{"compound": "Ga substituting for As near the interface of HfO₂ on GaAs(110)", "system": "IF 1, upper (110) GaAs face against HfO₂, depth 5.2 Å in GaAs, NN: 4 Ga", "method": "HISS", "remark": "one site in one model; shallow levels aren't counted", "stable charge state at the VBM of GaAs [e]": 1, "stable charge q at the GaAs conduction-band edge Fermi level position [e]": -2}